r²SCAN predicts that BeSiN2 [P21/c] has a density of 3.12 g/cm³, an energy relative to competing phases of 64 meV/atom and a cohesive energy of 5.85 eV/atom. Experimentally, BeSiN2 (wurtzite, P63mc) has a density of 3.24 g/cm³ (calculated from lattice parameters, X-ray).
r²SCAN gives SeO2 [Ama2] a density of 4.16 g/cm³, an energy relative to competing phases of 11 meV/atom and a cohesive energy of 3.43 eV/atom. Experiment gives SeO2 (selenolite, P42/mbc) a density of 4.162 g/cm³.
PBE predicts that Se<sub>4</sub>Y<sub>3</sub> [I-43d, cubic] has a density of 5.88 g/cm³, an energy relative to competing phases of 78 meV/atom, a cohesive energy of 5.09 eV/atom and a density of states at the Fermi energy of 0.74 per eV per atom.
r²SCAN gives YRhSn2 [Cmcm] a density of 7.61 g/cm³, an energy relative to competing phases of 98 meV/atom, a cohesive energy of 4.69 eV/atom and a density of states at the Fermi energy of 0.43 per eV per atom.
r²SCAN predicts that Mn<sub>2</sub>N<sub>4</sub>Si [Fd-3m, cubic] has a density of 5.10 g/cm³, an energy relative to competing phases of 38 meV/atom and a cohesive energy of 5.05 eV/atom.
r²SCAN+rVV10 gives BeCaH<sub>4</sub>O<sub>4</sub> [Cc, monoclinic] a density of 2.40 g/cm³, an energy relative to competing phases of 41 meV/atom and a cohesive energy of 4.60 eV/atom.
PBE gives Lu3O4I [R-3m] a density of 8.83 g/cm³, an energy relative to competing phases of 125 meV/atom and a cohesive energy of 6.35 eV/atom.
r²SCAN+U predicts that CrMg<sub>2</sub>O<sub>6</sub>Ru [R3, rhombohedral] has a density of 4.91 g/cm³ and an energy relative to competing phases of 26 meV/atom.
PBE gives K2PtAs2 [Cmcm] a density of 4.49 g/cm³ and a cohesive energy of 3.16 eV/atom.
r²SCAN gives KORb [P4/nmm, tetragonal] a density of 3.38 g/cm³, an energy relative to competing phases of 20 meV/atom and a cohesive energy of 2.57 eV/atom.
r²SCAN predicts that Al<sub>2</sub>Be<sub>3</sub>EuO<sub>7</sub> [Cm, monoclinic] has a density of 4.85 g/cm³, an energy relative to competing phases of 73 meV/atom and a cohesive energy of 6.20 eV/atom.
r²SCAN gives Sc3Pd2CuAl3 [P-62m] a density of 5.31 g/cm³, an energy relative to competing phases of 1 meV/atom, a cohesive energy of 4.64 eV/atom and a density of states at the Fermi energy of 0.54 per eV per atom.
r²SCAN+rVV10 gives BaF<sub>3</sub>Li [Pm-3m, cubic] a density of 5.38 g/cm³, an energy relative to competing phases of -38 meV/atom and a cohesive energy of 5.15 eV/atom. As measured, it has a density of 5.237 g/cm³ (single crystal, 293 K, X-ray density).
r²SCAN+rVV10 gives Bi<sub>2</sub>Cs<sub>2</sub>Pt [Cmmm, orthorhombic] (no spin) a density of 7.39 g/cm³, a cohesive energy of 2.93 eV/atom and a density of states at the Fermi energy of 0.844 per eV per atom.
r²SCAN+rVV10 predicts that Mg3CdS4 [P-43m] has a density of 2.82 g/cm³, an energy relative to competing phases of 44 meV/atom and a cohesive energy of 3.81 eV/atom.
r²SCAN gives CsB2F7 [C2] a density of 2.56 g/cm³, an energy relative to competing phases of 12 meV/atom and a cohesive energy of 5.07 eV/atom.
r²SCAN+U predicts that Pb4MnO5 [P21/m] has a density of 8.19 g/cm³.
r²SCAN+U gives B<sub>2</sub>MgO<sub>4</sub> [Pc, monoclinic] a density of 3.13 g/cm³.
r²SCAN+rVV10 gives 4H-CdI<sub>2</sub> a density of 5.65 g/cm³, an energy relative to competing phases of -80 meV/atom and a cohesive energy of 2.12 eV/atom. Experiment gives it a density of 5.67 g/cm³. Experiment gives CdI2 (phase not stated) a cohesive energy of 1.77 eV per atom.
r²SCAN+rVV10 predicts that NaAgI2 [P3m1] has a density of 4.17 g/cm³, an energy relative to competing phases of 86 meV/atom and a cohesive energy of 2.59 eV/atom.
PBE gives PtTl<sub>2</sub> [I4/mcm, tetragonal] a density of 14.28 g/cm³, an energy relative to competing phases of 13 meV/atom, a cohesive energy of 3.24 eV/atom and a density of states at the Fermi energy of 0.38 per eV per atom.
r²SCAN gives AlNb<sub>2</sub>Ni<sub>3</sub> [R-3m, rhombohedral] a density of 8.05 g/cm³, an energy relative to competing phases of 4 meV/atom, a cohesive energy of 5.44 eV/atom and a density of states at the Fermi energy of 0.86 per eV per atom.
r²SCAN predicts that Mg<sub>3</sub>N<sub>4</sub>W [Cmcm, orthorhombic] has a density of 4.85 g/cm³ and a cohesive energy of 5.07 eV/atom.
r²SCAN predicts that AuSbY [F-43m, cubic] has a density of 8.71 g/cm³, an energy relative to competing phases of 190 meV/atom, a cohesive energy of 4.17 eV/atom and a density of states at the Fermi energy of 0.69 per eV per atom.